First-principles data

compound & symmetry & method & remark & result \\
\hline
Mn$_2$Fe$_5$Zn & I4/mmm, tetragonal & DFT-r2SCAN & doubtful: it relaxed to a cell whose proportions differ from the given one's by over 8% & magnetization M 2.55 μB per atom \\
Ba$_2$WAuO$_6$ & C2/m, monoclinic & DFT-r2SCAN & - & mean density of states in a window of roughly ±0.2 eV centred on E$_F$ 0.231 states/eV per atom \\